Relaxed structures from a DFT study of NO adsorbed on Rh(111) precovered with 1.9 (MeCp) per nm²

They can include metastable forms and reference structures, such as a clean host or a free molecule. Learned potentials proposed many of the starting structures, and made any amorphous part.

A slab (C18H21NORh100), relaxed in rev-vdW-DF2 with the first 50 atoms held:
141
Lattice="13.4753 0 0 -6.7377 11.67 0 0 0 25" pbc="T T F"
Rh 0 1.556 6
Rh 2.695 1.556 6
Rh 5.39 1.556 6
Rh 8.085 1.556 6
Rh 10.78 1.556 6
Rh -1.347 3.89 6
Rh 1.348 3.89 6
Rh 4.043 3.89 6
Rh 6.738 3.89 6
Rh 9.433 3.89 6
Rh -2.695 6.224 6
Rh 0 6.224 6
Rh 2.695 6.224 6
Rh 5.39 6.224 6
Rh 8.085 6.224 6
Rh -4.043 8.558 6
Rh -1.347 8.558 6
Rh 1.348 8.558 6
Rh 4.043 8.558 6
Rh 6.738 8.558 6
Rh -5.39 10.892 6
Rh -2.695 10.892 6
Rh 0 10.892 6
Rh 2.695 10.892 6
Rh 5.39 10.892 6
Rh 1.348 0.778 8.2
Rh 4.043 0.778 8.2
Rh 6.738 0.778 8.2
Rh 9.433 0.778 8.2
Rh 12.128 0.778 8.2
Rh 0 3.112 8.2
Rh 2.695 3.112 8.2
Rh 5.39 3.112 8.2
Rh 8.085 3.112 8.2
Rh 10.78 3.112 8.2
Rh -1.347 5.446 8.2
Rh 1.348 5.446 8.2
Rh 4.043 5.446 8.2
Rh 6.738 5.446 8.2
Rh 9.433 5.446 8.2
Rh -2.695 7.78 8.2
Rh 0 7.78 8.2
Rh 2.695 7.78 8.2
Rh 5.39 7.78 8.2
Rh 8.085 7.78 8.2
Rh -4.043 10.114 8.2
Rh -1.347 10.114 8.2
Rh 1.348 10.114 8.2
Rh 4.043 10.114 8.2
Rh 6.738 10.114 8.2
Rh 2.708 0.004 10.376
Rh 1.338 2.341 10.382
Rh 4.041 2.341 10.359
Rh 6.743 2.331 10.359
Rh 9.433 2.331 10.368
Rh 12.123 2.329 10.359
Rh -2.696 4.677 10.359
Rh 0.017 4.656 10.377
Rh 2.693 4.67 10.372
Rh 5.387 4.668 10.368
Rh 8.086 4.668 10.352
Rh -4.041 7.005 10.369
Rh -1.339 7.013 10.378
Rh 1.363 6.995 10.37
Rh 4.028 7.005 10.378
Rh 6.732 6.996 10.355
Rh -5.383 9.334 10.357
Rh -2.693 9.335 10.372
Rh -0.013 9.326 10.372
Rh 2.693 9.351 10.37
Rh 5.39 9.354 10.382
Rh -1.364 11.662 10.383
Rh 1.353 11.656 10.375
Rh 4.044 11.668 10.37
Rh 6.736 11.66 10.382
Rh 2.694 1.54 12.511
Rh 8.052 1.531 12.499
Rh 0.01 1.565 12.514
Rh 5.39 1.573 12.52
Rh -1.361 3.885 12.517
Rh -2.66 6.213 12.5
Rh -0.007 6.233 12.503
Rh 5.384 6.265 12.5
Rh 4.033 8.549 12.505
Rh 1.346 8.558 12.512
Rh 6.749 8.551 12.515
Rh -5.403 10.899 12.51
Rh 0.011 10.892 12.504
Rh 10.773 1.575 12.582
Rh 4.059 3.887 12.58
Rh 6.716 3.874 12.618
Rh 9.456 3.883 12.618
Rh 8.078 6.252 12.62
Rh -4.055 8.544 12.586
Rh 1.336 3.875 12.731
Rh 2.69 6.234 12.715
Rh -1.339 8.56 12.713
Rh -2.702 10.91 12.731
Rh 2.688 10.885 12.715
Rh 5.406 10.892 12.725
N 8.085 4.668 13.868
C 10.732 1.07 14.628
C 3.643 4.178 14.627
C -3.593 8.756 14.631
C 9.589 0.133 14.697
C 11.943 0.231 14.7
C 2.311 3.548 14.702
C 3.402 5.637 14.695
C 1.985 5.872 14.748
C -2.207 8.239 14.697
C -1.297 9.351 14.747
C -3.476 10.224 14.704
C 3.355 10.457 14.746
C 1.288 4.56 14.791
C 4.841 10.509 14.787
C -2.089 10.609 14.789
H 8.613 0.441 15.076
H 12.899 0.618 15.063
H 2.169 2.527 15.067
O 8.084 4.67 15.091
H 4.157 6.328 15.075
H -1.982 7.24 15.076
H -4.291 10.856 15.068
H 6.124 0.479 15.189
H 10.686 2.028 15.159
H 4.495 3.74 15.16
H -0.787 5.067 15.181
H 1.525 6.769 15.171
H -4.397 8.234 15.162
H 5.432 8.46 15.186
H -0.29 9.303 15.168
H 2.809 9.611 15.17
H 4.44 0.988 15.442
H -0.382 3.356 15.446
H 6.719 9.66 15.434
C 5.137 0.143 15.547
C -0.002 4.384 15.545
C 5.639 9.482 15.542
H 0.161 4.59 16.62
H 5.386 9.528 16.618
H -1.511 11.569 16.622

A slab (C18H21NORh100), relaxed in rev-vdW-DF2 with the first 50 atoms held:
141
Lattice="13.4753 0 0 -6.7377 11.67 0 0 0 25" pbc="T T F"
Rh 0 1.556 6
Rh 2.695 1.556 6
Rh 5.39 1.556 6
Rh 8.085 1.556 6
Rh 10.78 1.556 6
Rh -1.347 3.89 6
Rh 1.348 3.89 6
Rh 4.043 3.89 6
Rh 6.738 3.89 6
Rh 9.433 3.89 6
Rh -2.695 6.224 6
Rh 0 6.224 6
Rh 2.695 6.224 6
Rh 5.39 6.224 6
Rh 8.085 6.224 6
Rh -4.043 8.558 6
Rh -1.347 8.558 6
Rh 1.348 8.558 6
Rh 4.043 8.558 6
Rh 6.738 8.558 6
Rh -5.39 10.892 6
Rh -2.695 10.892 6
Rh 0 10.892 6
Rh 2.695 10.892 6
Rh 5.39 10.892 6
Rh 1.348 0.778 8.2
Rh 4.043 0.778 8.2
Rh 6.738 0.778 8.2
Rh 9.433 0.778 8.2
Rh 12.128 0.778 8.2
Rh 0 3.112 8.2
Rh 2.695 3.112 8.2
Rh 5.39 3.112 8.2
Rh 8.085 3.112 8.2
Rh 10.78 3.112 8.2
Rh -1.347 5.446 8.2
Rh 1.348 5.446 8.2
Rh 4.043 5.446 8.2
Rh 6.738 5.446 8.2
Rh 9.433 5.446 8.2
Rh -2.695 7.78 8.2
Rh 0 7.78 8.2
Rh 2.695 7.78 8.2
Rh 5.39 7.78 8.2
Rh 8.085 7.78 8.2
Rh -4.043 10.114 8.2
Rh -1.347 10.114 8.2
Rh 1.348 10.114 8.2
Rh 4.043 10.114 8.2
Rh 6.738 10.114 8.2
Rh 4.037 7.002 10.348
Rh 0.005 0 10.363
Rh 1.342 2.339 10.362
Rh 4.048 2.328 10.359
Rh 6.751 2.333 10.371
Rh 9.422 2.332 10.366
Rh 12.115 2.35 10.386
Rh -2.691 4.669 10.379
Rh -0.003 4.667 10.376
Rh 2.685 4.663 10.362
Rh 5.399 4.673 10.359
Rh 8.09 4.675 10.353
Rh -4.037 7.004 10.388
Rh -1.338 6.995 10.363
Rh 1.332 7.005 10.372
Rh 6.743 7.011 10.38
Rh -2.711 9.322 10.379
Rh 5.402 9.33 10.364
Rh 8.087 9.33 10.376
Rh -0.004 9.353 10.37
Rh 2.695 9.356 10.374
Rh -4.049 11.663 10.367
Rh -1.34 11.659 10.375
Rh 1.35 11.666 10.366
Rh 4.04 11.664 10.383
Rh 0.009 1.53 12.505
Rh 2.694 1.561 12.521
Rh 5.357 1.573 12.516
Rh 10.792 1.556 12.515
Rh 4.049 3.883 12.526
Rh -2.668 6.249 12.499
Rh 2.714 6.239 12.505
Rh 5.335 6.228 12.514
Rh 1.344 8.545 12.502
Rh 4.04 8.546 12.505
Rh -1.347 8.562 12.507
Rh -2.688 10.903 12.503
Rh 5.376 10.89 12.504
Rh 8.082 1.528 12.566
Rh 1.361 3.876 12.605
Rh 6.7 3.879 12.616
Rh 9.454 3.862 12.596
Rh 8.083 6.207 12.581
Rh -5.379 10.906 12.623
Rh -1.347 3.873 12.738
Rh 0.019 6.239 12.69
Rh 6.719 8.55 12.681
Rh -4.029 8.559 12.736
Rh -0.014 10.882 12.705
Rh 2.707 10.877 12.738
N 8.099 4.64 13.858
C 8.081 1.06 14.622
C 0.859 4.185 14.641
C 6.897 0.18 14.686
C 9.252 0.165 14.713
C 0.714 5.656 14.68
C -0.686 5.989 14.722
C 7.263 8.071 14.722
C 6.878 9.456 14.684
C -5.386 10.298 14.65
C 0.596 10.48 14.744
C -0.514 3.629 14.766
C -1.449 4.725 14.753
C 8.739 8.02 14.75
C -4.231 9.368 14.767
C 2.081 10.464 14.796
H 5.931 0.539 15.045
H -0.193 1.496 15.028
H 1.511 6.305 15.047
H 5.919 9.838 15.037
H 10.216 0.504 15.097
H 8.079 2.028 15.136
O 8.133 4.653 15.086
H -1.09 6.919 15.125
H 6.649 7.259 15.116
H -2.595 10.744 15.095
H 1.677 3.711 15.197
H -2.459 4.661 15.166
H 9.274 7.165 15.168
H 2.55 8.386 15.199
H 0.013 9.665 15.177
H -5.362 11.237 15.219
H -2.193 9.033 15.407
H 11.651 2.069 15.475
C -0.758 2.332 15.482
H 3.894 9.509 15.486
C -2.986 9.79 15.491
C 2.805 9.393 15.564
H -0.425 2.426 16.533
H 2.528 9.452 16.633
H -3.216 9.942 16.563

A slab (C18H21NORh100), relaxed in rev-vdW-DF2 with the first 50 atoms held:
141
Lattice="13.4753 0 0 -6.7377 11.67 0 0 0 25" pbc="T T F"
Rh 0 1.556 6
Rh 2.695 1.556 6
Rh 5.39 1.556 6
Rh 8.085 1.556 6
Rh 10.78 1.556 6
Rh -1.347 3.89 6
Rh 1.348 3.89 6
Rh 4.043 3.89 6
Rh 6.738 3.89 6
Rh 9.433 3.89 6
Rh -2.695 6.224 6
Rh 0 6.224 6
Rh 2.695 6.224 6
Rh 5.39 6.224 6
Rh 8.085 6.224 6
Rh -4.043 8.558 6
Rh -1.347 8.558 6
Rh 1.348 8.558 6
Rh 4.043 8.558 6
Rh 6.738 8.558 6
Rh -5.39 10.892 6
Rh -2.695 10.892 6
Rh 0 10.892 6
Rh 2.695 10.892 6
Rh 5.39 10.892 6
Rh 1.348 0.778 8.2
Rh 4.043 0.778 8.2
Rh 6.738 0.778 8.2
Rh 9.433 0.778 8.2
Rh 12.128 0.778 8.2
Rh 0 3.112 8.2
Rh 2.695 3.112 8.2
Rh 5.39 3.112 8.2
Rh 8.085 3.112 8.2
Rh 10.78 3.112 8.2
Rh -1.347 5.446 8.2
Rh 1.348 5.446 8.2
Rh 4.043 5.446 8.2
Rh 6.738 5.446 8.2
Rh 9.433 5.446 8.2
Rh -2.695 7.78 8.2
Rh 0 7.78 8.2
Rh 2.695 7.78 8.2
Rh 5.39 7.78 8.2
Rh 8.085 7.78 8.2
Rh -4.043 10.114 8.2
Rh -1.347 10.114 8.2
Rh 1.348 10.114 8.2
Rh 4.043 10.114 8.2
Rh 6.738 10.114 8.2
Rh 2.708 0.004 10.372
Rh 1.339 2.342 10.379
Rh 4.042 2.345 10.362
Rh 6.744 2.332 10.36
Rh 9.431 2.329 10.368
Rh 12.122 2.328 10.358
Rh -2.697 4.676 10.356
Rh 0.011 4.659 10.373
Rh 2.694 4.67 10.372
Rh 5.387 4.667 10.372
Rh 8.086 4.669 10.352
Rh -4.04 7.006 10.372
Rh -1.339 7.018 10.379
Rh 1.363 6.996 10.37
Rh 4.03 7.005 10.375
Rh 6.732 6.995 10.356
Rh -5.383 9.334 10.358
Rh -2.693 9.335 10.376
Rh -0.012 9.327 10.373
Rh 2.693 9.35 10.37
Rh 5.391 9.354 10.382
Rh -1.358 11.665 10.378
Rh 1.353 11.654 10.378
Rh 4.044 11.668 10.37
Rh 6.735 11.661 10.38
Rh 2.693 1.542 12.508
Rh 8.052 1.53 12.501
Rh 0.008 1.565 12.512
Rh 5.391 1.578 12.522
Rh -1.364 3.883 12.518
Rh -2.664 6.212 12.497
Rh -0.008 6.23 12.502
Rh 5.384 6.264 12.502
Rh 4.033 8.549 12.505
Rh 1.342 8.558 12.511
Rh 6.751 8.552 12.517
Rh -5.404 10.899 12.506
Rh 0.007 10.892 12.508
Rh 10.77 1.574 12.582
Rh 4.056 3.882 12.606
Rh 6.719 3.875 12.615
Rh 9.457 3.88 12.615
Rh 8.077 6.256 12.621
Rh -4.053 8.549 12.604
Rh 1.335 3.877 12.699
Rh 2.699 6.236 12.705
Rh -1.347 8.546 12.739
Rh -2.701 10.913 12.695
Rh 2.687 10.882 12.713
Rh 5.405 10.892 12.722
N 8.098 4.672 13.863
C 10.716 1.066 14.628
C -3.565 8.845 14.644
C 9.582 0.118 14.697
C 11.935 0.241 14.698
C 2.227 3.57 14.68
C 3.601 4.139 14.665
C 1.258 4.632 14.727
C 3.402 5.613 14.687
C 1.996 5.914 14.73
C -3.418 10.316 14.686
C 3.364 10.447 14.744
C -2.019 10.648 14.728
C -2.192 8.284 14.761
C -1.259 9.381 14.754
C 4.849 10.515 14.784
H -4.214 10.973 15.043
H 8.601 0.413 15.075
H 12.886 0.641 15.059
H 2.043 2.563 15.061
H 0.253 4.531 15.139
O 8.11 4.676 15.088
H -2.588 6.166 15.052
H 4.179 6.276 15.076
H 1.573 6.829 15.148
H -1.613 11.577 15.131
H 10.662 2.025 15.157
H -4.38 8.361 15.197
H 5.467 8.473 15.184
H -0.253 9.32 15.176
H 2.827 9.594 15.166
H 4.757 2.455 15.388
H -0.911 6.665 15.409
H 6.737 9.691 15.434
H 5.623 4.007 15.456
C -1.962 6.979 15.467
C 5.659 9.498 15.541
C 4.64 3.533 15.582
H -2.239 7.087 16.533
H 4.33 3.66 16.638
H 5.405 9.54 16.616

A slab (C18H21NORh100), relaxed in rev-vdW-DF2 with the first 50 atoms held:
141
Lattice="13.4753 0 0 -6.7377 11.67 0 0 0 25" pbc="T T F"
Rh 0 1.556 6
Rh 2.695 1.556 6
Rh 5.39 1.556 6
Rh 8.085 1.556 6
Rh 10.78 1.556 6
Rh -1.347 3.89 6
Rh 1.348 3.89 6
Rh 4.043 3.89 6
Rh 6.738 3.89 6
Rh 9.433 3.89 6
Rh -2.695 6.224 6
Rh 0 6.224 6
Rh 2.695 6.224 6
Rh 5.39 6.224 6
Rh 8.085 6.224 6
Rh -4.043 8.558 6
Rh -1.347 8.558 6
Rh 1.348 8.558 6
Rh 4.043 8.558 6
Rh 6.738 8.558 6
Rh -5.39 10.892 6
Rh -2.695 10.892 6
Rh 0 10.892 6
Rh 2.695 10.892 6
Rh 5.39 10.892 6
Rh 1.348 0.778 8.2
Rh 4.043 0.778 8.2
Rh 6.738 0.778 8.2
Rh 9.433 0.778 8.2
Rh 12.128 0.778 8.2
Rh 0 3.112 8.2
Rh 2.695 3.112 8.2
Rh 5.39 3.112 8.2
Rh 8.085 3.112 8.2
Rh 10.78 3.112 8.2
Rh -1.347 5.446 8.2
Rh 1.348 5.446 8.2
Rh 4.043 5.446 8.2
Rh 6.738 5.446 8.2
Rh 9.433 5.446 8.2
Rh -2.695 7.78 8.2
Rh 0 7.78 8.2
Rh 2.695 7.78 8.2
Rh 5.39 7.78 8.2
Rh 8.085 7.78 8.2
Rh -4.043 10.114 8.2
Rh -1.347 10.114 8.2
Rh 1.348 10.114 8.2
Rh 4.043 10.114 8.2
Rh 6.738 10.114 8.2
Rh 2.714 0.001 10.383
Rh 10.78 0 10.377
Rh 1.342 2.339 10.374
Rh 4.042 2.346 10.366
Rh 6.745 2.329 10.361
Rh 9.437 2.329 10.375
Rh 12.115 2.331 10.366
Rh -2.697 4.68 10.357
Rh 0.017 4.653 10.376
Rh 2.696 4.665 10.376
Rh 5.387 4.665 10.377
Rh 8.088 4.667 10.351
Rh -4.043 7.005 10.37
Rh -1.341 7.011 10.367
Rh 1.358 6.997 10.359
Rh 4.035 7.002 10.362
Rh 6.733 6.995 10.359
Rh -5.382 9.334 10.361
Rh -2.695 9.336 10.375
Rh -0.014 9.327 10.37
Rh 5.39 9.345 10.37
Rh 2.692 9.355 10.376
Rh -1.357 11.666 10.38
Rh 1.352 11.658 10.372
Rh 6.736 11.669 10.367
Rh 2.692 1.544 12.504
Rh 8.059 1.528 12.499
Rh 0.006 1.573 12.504
Rh 5.399 1.563 12.519
Rh -1.359 3.895 12.517
Rh -2.663 6.218 12.498
Rh -0.005 6.232 12.499
Rh 5.385 6.26 12.501
Rh 1.349 8.549 12.51
Rh 4.04 8.54 12.505
Rh 6.742 8.554 12.524
Rh -5.414 10.902 12.504
Rh 0.007 10.892 12.506
Rh 6.727 3.868 12.609
Rh 9.46 3.898 12.601
Rh 2.688 6.238 12.618
Rh 8.079 6.256 12.627
Rh -4.065 8.56 12.602
Rh 5.397 10.881 12.617
Rh 10.782 1.575 12.684
Rh 1.333 3.895 12.742
Rh 4.062 3.889 12.676
Rh -1.341 8.548 12.686
Rh -2.707 10.905 12.748
Rh 2.691 10.873 12.738
N 8.088 4.662 13.864
C 2.721 5.627 14.646
C -3.563 8.829 14.641
C 4.885 11.207 14.647
C 9.314 0.073 14.742
C 11.472 1.007 14.689
C 10.073 1.339 14.721
C 2.03 3.363 14.745
C 3.506 3.389 14.717
C 3.922 4.764 14.682
C -2.224 8.206 14.675
C -1.225 9.241 14.724
C 1.548 4.72 14.762
C -3.347 10.294 14.766
C -1.928 10.54 14.756
C 3.51 10.646 14.758
H 12.264 1.667 15.048
H 4.892 5.117 15.039
H -2.075 7.184 15.029
H -5.355 11.068 15.049
H 9.663 2.273 15.112
H 4.119 2.573 15.104
O 8.087 4.642 15.088
H -0.047 6.139 15.085
H 3.943 8.552 15.086
H -0.221 9.113 15.132
H 8.305 0.015 15.158
H 1.469 2.523 15.161
H 2.716 6.56 15.223
H -4.388 8.36 15.192
H 5.689 10.729 15.221
H -1.468 11.437 15.178
H -0.515 4.444 15.381
H 2.241 9.004 15.382
H 2.684 0.546 15.459
C 0.306 5.168 15.478
C 3.281 9.348 15.477
C -4.343 11.157 15.486
H -4.409 10.837 16.543
H 0.531 5.309 16.553
H 3.517 9.475 16.551

A slab (C18H21Rh100), relaxed in rev-vdW-DF2 with the first 50 atoms held:
139
Lattice="13.4753 0 0 -6.7377 11.67 0 0 0 25" pbc="T T F"
Rh 0 1.556 6
Rh 2.695 1.556 6
Rh 5.39 1.556 6
Rh 8.085 1.556 6
Rh 10.78 1.556 6
Rh -1.347 3.89 6
Rh 1.348 3.89 6
Rh 4.043 3.89 6
Rh 6.738 3.89 6
Rh 9.433 3.89 6
Rh -2.695 6.224 6
Rh 0 6.224 6
Rh 2.695 6.224 6
Rh 5.39 6.224 6
Rh 8.085 6.224 6
Rh -4.043 8.558 6
Rh -1.347 8.558 6
Rh 1.348 8.558 6
Rh 4.043 8.558 6
Rh 6.738 8.558 6
Rh -5.39 10.892 6
Rh -2.695 10.892 6
Rh 0 10.892 6
Rh 2.695 10.892 6
Rh 5.39 10.892 6
Rh 1.348 0.778 8.2
Rh 4.043 0.778 8.2
Rh 6.738 0.778 8.2
Rh 9.433 0.778 8.2
Rh 12.128 0.778 8.2
Rh 0 3.112 8.2
Rh 2.695 3.112 8.2
Rh 5.39 3.112 8.2
Rh 8.085 3.112 8.2
Rh 10.78 3.112 8.2
Rh -1.347 5.446 8.2
Rh 1.348 5.446 8.2
Rh 4.043 5.446 8.2
Rh 6.738 5.446 8.2
Rh 9.433 5.446 8.2
Rh -2.695 7.78 8.2
Rh 0 7.78 8.2
Rh 2.695 7.78 8.2
Rh 5.39 7.78 8.2
Rh 8.085 7.78 8.2
Rh -4.043 10.114 8.2
Rh -1.347 10.114 8.2
Rh 1.348 10.114 8.2
Rh 4.043 10.114 8.2
Rh 6.738 10.114 8.2
Rh 0.005 0 10.364
Rh -1.356 2.348 10.387
Rh 1.342 2.339 10.363
Rh 4.045 2.326 10.359
Rh 6.746 2.326 10.361
Rh 9.431 2.326 10.359
Rh -2.682 4.661 10.375
Rh -0.002 4.668 10.376
Rh 2.685 4.663 10.363
Rh 5.392 4.669 10.356
Rh 8.093 4.675 10.359
Rh -4.034 7.01 10.381
Rh -1.335 6.998 10.37
Rh 1.335 7.006 10.375
Rh 4.036 7.003 10.352
Rh 6.741 7.019 10.372
Rh -5.388 9.334 10.376
Rh -2.709 9.323 10.379
Rh 5.4 9.332 10.364
Rh -0.003 9.351 10.372
Rh 2.694 9.354 10.377
Rh -4.049 11.664 10.369
Rh -1.341 11.657 10.374
Rh 1.351 11.667 10.372
Rh 4.039 11.661 10.383
Rh 0.007 1.531 12.507
Rh 2.699 1.564 12.523
Rh 5.364 1.578 12.509
Rh 10.788 1.561 12.513
Rh 4.05 3.887 12.523
Rh 6.736 3.898 12.522
Rh 9.423 3.885 12.52
Rh -2.706 6.226 12.507
Rh 2.722 6.237 12.508
Rh 5.372 6.208 12.521
Rh 8.081 6.189 12.509
Rh 1.344 8.546 12.503
Rh 4.044 8.542 12.507
Rh -1.35 8.558 12.51
Rh -2.686 10.904 12.505
Rh 5.375 10.892 12.505
Rh 8.085 1.578 12.588
Rh 1.36 3.876 12.602
Rh -5.379 10.906 12.623
Rh -1.352 3.872 12.745
Rh 0.013 6.238 12.688
Rh 6.718 8.547 12.681
Rh -4.032 8.555 12.735
Rh -0.011 10.894 12.702
Rh 2.705 10.885 12.737
C 8.09 1.058 14.629
C 0.862 4.18 14.638
C -5.385 10.293 14.648
C 6.901 0.184 14.685
C 9.257 0.155 14.715
C 0.724 5.651 14.677
C -0.673 5.992 14.723
C 8.737 8.013 14.739
C 7.262 8.065 14.714
C 6.877 9.451 14.68
C 0.592 10.483 14.74
C -0.515 3.629 14.763
C -1.441 4.732 14.754
C -4.23 9.361 14.76
C 2.075 10.457 14.792
H 5.936 0.547 15.044
H -0.193 1.499 15.038
H 1.528 6.296 15.037
H 5.92 9.833 15.038
H 10.223 0.485 15.102
H -1.07 6.925 15.128
H 6.643 7.255 15.105
H -2.592 10.734 15.094
H 8.093 2.016 15.162
H 1.678 3.7 15.194
H -2.45 4.674 15.17
H 9.278 7.157 15.15
H 2.514 8.372 15.194
H 0.003 9.669 15.169
H -5.361 11.228 15.221
H -2.194 9.023 15.405
H 11.65 2.069 15.475
C -0.76 2.336 15.486
H 3.882 9.47 15.456
C -2.986 9.78 15.488
C 2.792 9.376 15.552
H -0.432 2.435 16.539
H 2.532 9.441 16.625
H -3.218 9.931 16.56
